compound, space group, theory, DOS near EF (about ±0.2 eV) [states/eV per atom], average Fermi velocity [10⁵ m/s], direction-averaged ωp [eV], Drude ħω_p (ab-plane component) [eV], orientation-averaged ρλ product [10⁻¹⁶ Ω m²], product of resistivity and electron mean free path in the ab plane [10⁻¹⁶ Ω m²]
GaCuPdBa, "R3m, #160", r²SCAN, 0.599, 5.306, 5.294, 6.289, 12.35, 9.200